First-principles data

Compound; Case; Method; Remark; Result
conversion of an adsorbed C5 ring to adsorbed CCCCC on Mo(321); ring-C5: a ring of bare carbon atoms; r2SCAN+rVV10//rev-vdW-DF2; not checked against measurements; reaction energy at infinite separation of the adsorbed species -2.02 eV
bare Ru(0001); "reaction C4H9S* + H2 → BuSH + H* at a full inhibitor layer of butanethiol (bound by BuSH → C4H9S* + ½ H2; 5.7 per nm²), 1.57 nm² cell"; r2SCAN+rVV10; this method missed its lab check on layers' densities and losses; "ΔEr for forming the adsorbed products from the non-interacting reactants 0.46 eV; net reaction energy with reactants and products at infinite separation 1.57 eV; E_des of the gaseous product 1.11 eV"
Si28B24N54C8H10 model of amorphous SiBCN with 8 at.% hydrogen; reaction B-C + HF → B-F + H-C of one molecule with one B-C bond, site-averaged over 3 representative bonds; r2SCAN on r2SCAN+rVV10 geometries; "the same calculation in r2SCAN+rVV10 missed its lab check on reaction energies; the glass is a bond-switching model; this glass's gap and easiest reactions may be those of defects; many such bonds gave no path"; energy of the product minus that of the free molecule plus the empty glass -0.61 eV
reaction Ru(chd)(CO)* → Ru(chd)* + CO* on Al-terminated RuAl(100); chd: 1,3-cyclohexadiene; r2SCAN+rVV10//rev-vdW-DF2; this method puts whole depositions too far uphill; reaction energy at infinite separation of the adsorbed species 1.32 eV
cyclo[C(C)CCHCHCH]* → CCHCHCHCC* on Ir(111); -; rev-vdW-DF2; not checked against measurements; reaction energy at infinite separation of the adsorbed species -0.29 eV
SiCl(CH3)2(ads) → Si(CH3)2(ads) + Cl(ads) on the Co(0001) surface; -; rev-vdW-DF2; not checked against measurements; reaction energy at infinite separation of the adsorbed species -0.41 eV
dissociation of adsorbed CH2 into CH* and H* on Si-terminated C54 TiSi2(111); -; r2SCAN+rVV10//rev-vdW-DF2; not checked against measurements; reaction energy at infinite separation of the adsorbed species -0.03 eV
SiFN(CH3)2* → SiN(CH3)2* + F* on the Si-terminated tetragonal WSi2(112) surface; -; RPBE//rev-vdW-DF2; not checked against measurements; reaction energy at infinite separation of the adsorbed species -0.25 eV
mono-H-terminated Si(111), one H per top-layer Si; etch step (*Si)Ge(OH)3 → *Si(OH) + Ge(OH)2(g) (Ge(OH)2 leaving), simulation cell with a 1.15 nm² cross-section parallel to the surface; rev-vdW-DF2//r2SCAN+rVV10; not checked against measurements; reaction energy to the adsorbed products, before desorption -0.18 eV
β-Si3N4(0001) (NH2: 6.0 nm⁻², NH: 6.0 nm⁻²); etch step (*N)2(*NH)SiCl + H2O(g) → (*N)2SiCl(OH)···*NH2 (H2O adding across the Si-N back bond (to *NH)), computational cell spanning 1.50 nm² in the surface plane; RPBE//r2SCAN+rVV10; "not checked against measurements; other bonds change too; the product isn't quite the equation's"; E(product) − E(separated reactants) -0.52 eV
a-Al2O3 slab with 7.2 surface OH per nm²; "reaction O-H* + Ru(EtCp)2 → O-Ru(EtCp)* + EtCpH (Ru(EtCp)2 = bis(ethylcyclopentadienyl)ruthenium) at a full inhibitor layer of acetylacetone (enol) (bound by Hacac + OH* → C5H7O2* + H2O; 3.6 per nm²), less one molecule per cell,, cell footprint 1.11 nm²"; ωB97M-V//r2SCAN+rVV10; "not checked against measurements; one patch of a glass that a learned potential made; the separated products may be too high; the slab has a lower form"; net reaction energy with reactants and products at infinite separation 2.84 eV
Al(CH3)F* → AlF* + CH3* on Al/Ir-terminated IrAl(110); -; optB88-vdW//rev-vdW-DF2; this method puts whole depositions too far uphill; reaction energy at infinite separation of the adsorbed species 0.15 eV